Calculated properties

| Compound | Symmetry | System | Functional | Remark | Bulk modulus B$_{0}$ [GPa] |
|---|---|---|---|---|---|
| KYIn$_{2}$I$_{3}$Cl$_{3}$ | P1 | - | PET-OMAD-S (machine-learned potential) | - | 13 |
| Ga$_{2}$TeSe | Pm | - | PET-OMAD-S+D3(BJ) (machine-learned potential) | - | 35 |
| La$_{2}$Pd$_{3}$Ge | R$\bar{3}$m | - | PBEsol | - | 116 |
| MgNiPdAl | I4/mmm | - | PET-OMat-S (machine-learned potential) | - | 111 |
| HfTaC$_{2}$ | Pmmn | - | PET-OMAD-S (machine-learned potential) | - | 269 |
| NiCu$_{4}$Al$_{5}$ | P4/mmm | - | PET-OMat-S (machine-learned potential) | - | 122 |
| SrSnF$_{6}$ | P312 | - | WC | - | 27 |
| Zr$_{6}$CN$_{5}$ | P4/mmm | - | PBEsol | - | 264 |
| alpha-CdO4S | - | pressurized to 8 GPa | PBEsol | - | 116 |
| CaO$_{4}$Br$_{2}$ | Ccce | - | PBEsol+D3(BJ) | doubtful: it relaxed to a cell whose proportions differ from the given one's by over 8% | 46 |
| Ta$_{2}$Pd$_{3}$Ru$_{3}$Si$_{4}$ | I4/mmm | - | PBEsol | - | 235 |
| As2OSeS | P1 | - | HSE06+D3(BJ) | - | 21 |